## C12H12Cl4N2O2U (P-1)
r²SCAN+rVV10 results
mh* (2° from a): 0.94 m₀
hole mass mh at 12 degrees from [01−1]: 34 m₀

## Pb3Bi2Se2S4 (R-3m)
r²SCAN+rVV10 results
electron effective mass in the ab plane: 0.18 m₀
me*[001]: 0.57 m₀

## C10H12N2O5 (P21)
r²SCAN+rVV10 shifted to the HSE06 gap results
refractive index extrapolated to infinite wavelength: 1.68
clamped-ion dielectric permittivity ε(∞): 2.81
RI at 589 nm: 1.70
long-wavelength birefringence: 0.131
birefringence at 589 nm: 0.148
Abbe number: 37

## LaYSe₃ (Pnma, No. 62)
r²SCAN+rVV10 results
computed minimum direct band gap: 0.89 eV

## Ba₃Te₂S (P-3m1, No. 164)
r²SCAN+rVV10 results
pressure derivative of the band gap: -56.7 meV/GPa
computed ∂Eg/∂(ln V): 2.05 eV
computed derivative of the smallest direct gap with respect to ln V: 2.09 eV
bulk modulus (K): 36.2 GPa

## Li₈RhO₆ (R-3, No. 148)
DFT-r2SCAN results
mean atoms-in-molecules (AIM) basin volume for Li: 2.8 Å3
mean atoms-in-molecules (AIM) basin volume for Rh: 11.2 Å3
mean atoms-in-molecules (AIM) basin volume for O: 15.0 Å3

## RbAgTiCl6 (P312)
r²SCAN+rVV10 results
electron effective mass in the ab plane: 6.3 m₀
me*[001]: 16 m₀

## Li₃HoBi₂S₆ (C2/m, No. 12)
DFT-r2SCAN results
shortest Li–S distance: 2.71 angstrom
shortest Ho–S distance: 2.74 angstrom
shortest Bi–S distance: 2.80 angstrom

## CsFeIO₆ (P312, No. 149)
DFT-r2SCAN results
main component Vzz of the EFG tensor at I: -4.76 ×10²¹ V/m²
I-site field-gradient asymmetry parameter: 0.99
size of the I NMR quadrupolar coupling CQ: 79.1 MHz
highest-frequency I NQR line: 21.0 MHz
main component Vzz of the EFG tensor at O: 12.9 ×10²¹ V/m²
O-site field-gradient asymmetry parameter: 0.39

## ScZr₂Ti₂ (P4/mbm, No. 127)
DFT-r2SCAN results
mean Bader charge on scandium atoms: 1.30 e
mean Bader charge on zirconium atoms: 0.00 e
mean Bader charge on titanium atoms: -0.65 e

## Ca₂Pt₃Cu (P6₃/mmc, No. 194)
DFT-r2SCAN results
heat of formation: -0.86 eV per atom

## Hf₂Ge (P-62m, No. 189)
DFT-r2SCAN results
mean atoms-in-molecules (AIM) basin volume for Hf: 17.3 Å3
mean atoms-in-molecules (AIM) basin volume for Ge: 23.7 Å3

## LaMnN₂ (Pmmn, No. 59)
DFT-r2SCAN results
occupation n_5d per La atom: 1.4
mean energy of the filled lanthanum 5d states measured from the valence band edge: -2.48 eV
occupation n_4f per La atom: 0.2
mean energy of the filled lanthanum 4f states measured from the valence band edge: -1.59 eV
occupation n_3d per Mn atom: 5.2
mean energy of the filled manganese 3d states measured from the valence band edge: -3.01 eV

## Ba₂Mg₄Ge₃Si (P-4m2, No. 115)
DFT-r2SCAN results
shortest Mg–Ge distance: 2.69 angstrom
shortest Mg–Si distance: 2.75 angstrom
shortest Ba–Mg distance: 3.54 angstrom

## CrFe₄Pd (F-43m, No. 216)
DFT-r2SCAN results
L* (CIELAB colour): 79
a*: 3
CIELAB yellow-blue coordinate b*: -3
CIELAB chroma: 4

## La4Al13 (C2/m)
DFT-r2SCAN results
remark: metallic, and in good metals electrons carry most of the heat
B/G: 1.77
longitudinal elastic wave velocity (vl): 5.40 km/s
transverse acoustic velocity: 3.07 km/s
Debye velocity: 3.41 km/s
T_Debye: 361 K
κph,min: 0.81 W m⁻¹ K⁻¹